Formula	Symmetry	Theory	Result
KMnNpO$_6$	P312	r2SCAN+U	local magnetic moment on Mn 2.57 μ_B; local magnetic moment on Np 0.11 μ_B
K$_3$EuSi$_2$O$_7$	P6$_3$/mmc	r2SCAN	local magnetic moment on Eu 5.92 μ_B
Co$_3$Ni$_3$Rh$_2$	Pmmn	r2SCAN	local magnetic moment on Rh 0.90 μ_B
TiMnAs$_2$	P$\bar{3}$m1	r2SCAN	local magnetic moment on Ti 0.35 μ_B; local magnetic moment on Mn 3.78 μ_B; local magnetic moment on As -0.08 μ_B
AmSiBO$_5$	P3$_1$	r2SCAN	local magnetic moment on Am 5.45 μ_B
LaHfNi$_{10}$	Pmmm	r2SCAN	local magnetic moment on La -0.07 μ_B; local magnetic moment on Hf -0.09 μ_B
Co$_5$Al$_2$GeB$_2$	P4/mbm	r2SCAN	local magnetic moment on B -0.03 μ_B
NbNi$_{14}$Zn	P4/mmm	r2SCAN	local magnetic moment on Nb -0.14 μ_B
YbPa$_3$O$_8$	Pm$\bar{3}$m	r2SCAN	local magnetic moment on Yb -0.33 μ_B; local magnetic moment on Pa 0.34 μ_B
Ba2MgPuS5	Cmc21	r2SCAN+rVV10	local magnetic moment on Pu 4.02 μ_B
Y2NiCoO6	R-3	r2SCAN+U	local magnetic moment on Ni 1.55 μ_B; local magnetic moment on Co 1.33 μ_B
K$_2$SrPuF$_8$	I$\bar{4}$m2	r2SCAN	local magnetic moment on Pu 3.61 μ_B